Crystal, Space group, Case, Method, Remark, Result
CH2As4, P1, -, DFT (LDA), -, hole effective mass (harmonic mean over directions) 0.931 m_e
Cl2HY, P6_3/mmc, -, rVV10, -, hole effective mass (harmonic mean over directions) 1.522 m_e
F3FeH6O3, R3m, -, DFT-r2SCAN, not the ground state, hole effective mass (harmonic mean over directions) 3.134 m_e; highest spin moment of any atom 4.265 μB; median optical excitation energy 11.74 eV
AlBNP, C2/m, -, mBJ, -, hole effective mass (harmonic mean over directions) 0.820 m_e
Ag2AuRbSe2, C2/m, -, DFT-PBEsol, -, hole effective mass (harmonic mean over directions) 0.456 m_e
N (nitrogen), P-1, under an applied pressure of 1 GPa, r2SCAN-L, -, hole effective mass (harmonic mean over directions) 4.664 m_e
KLi2AcBi2, P-3m1, -, TASK, -, hole effective mass (harmonic mean over directions) 0.311 m_e
Li2Nb6O30Ti7, P3, "-4.5% uniaxial deformation along [1-100], cell otherwise fixed", DFT-PBEsol, doubtful, hole effective mass (harmonic mean over directions) 2.546 m_e